Simulation summary

[PBE0@PBE] Cd₃S₂Se [P31m, No. 157], neutral missing S atom (site 2 of 2), simulation box of 36 atoms: theoretical widest gap near the Fermi level = 3.219 eV, theoretical gap between filled and empty levels = 3.219 eV
[DFT-PBE] ordered Hf₀.₅Zr₀.₅GeO₄ [I4̄, No. 82]: theoretical widest gap near the Fermi level = 3.943 eV, theoretical gap between filled and empty levels = 3.943 eV
[HSE06+D3(BJ)-ATM] LaYNb₂O₈ [C2, No. 5], Ti substitutional on Nb (site 2 of 2), substituted fraction x = 1/4: theoretical widest gap near the Fermi level = 4.325 eV, theoretical gap between filled and empty levels = 0.324 eV
[PBE0@PBE] ordered KI₀.₂₅Cl₀.₇₅ [Pm3̄m, No. 221]: theoretical widest gap near the Fermi level = 6.447 eV, theoretical gap between filled and empty levels = 6.447 eV
[HSE06@PBE] ordered Mg₀.₄Zn₀.₆Se₀.₂Te₀.₈ [Cm, No. 8]: theoretical widest gap near the Fermi level = 1.334 eV, theoretical gap between filled and empty levels = 1.334 eV
[HSEsol] BiInO3 [R32]: theoretical widest gap near the Fermi level = 2.754 eV, theoretical gap between filled and empty levels = 2.754 eV
[PW91] chalcopyrite CGSe, neutral missing Se atom, simulation box of 32 atoms: theoretical widest gap near the Fermi level = 0.493 eV, theoretical gap between filled and empty levels = 0.493 eV [measured: undoped CuGaSe2 (I-42d): band gap = 1.63 eV]
[PBE+D3(BJ)] ordered Mg₀.₅Zn₀.₅O [Pmm2, No. 25], Bi substitutional on Zn (site 1 of 3), x_Bi = 16.7%: theoretical widest gap near the Fermi level = 2.285 eV, theoretical gap between filled and empty levels = 0.000 eV [measured: Mg0.5Zn0.5O (alloy): band gap = 4.5 eV (film)]
[DFT-PBEsol] gahnite (zinc aluminate), neutral missing Zn atom, simulation box of 28 atoms: theoretical widest gap near the Fermi level = 3.897 eV, theoretical gap between filled and empty levels = 0.000 eV
[r2SCAN+D3(BJ)-ATM] GeSc2Se2Te2 [Imm2]: theoretical widest gap near the Fermi level = 0.615 eV, theoretical gap between filled and empty levels = 0.615 eV
[DFT-r2SCAN] ordered Si₂.₅Ge₀.₅N₄ [Pm, No. 6], O substitutional on N (site 5 of 8), substituted fraction x = 1/16: theoretical widest gap near the Fermi level = 3.923 eV, theoretical gap between filled and empty levels = 0.000 eV
[DFT (LDA)] AlTaO4 [P2/c], Zr substituting for Ta, 1 in 4 (remark: doubtful: the moment doesn't fit the electron count, so bands are partly filled on this k-mesh): theoretical widest gap near the Fermi level = 3.526 eV, theoretical gap between filled and empty levels = 0.000 eV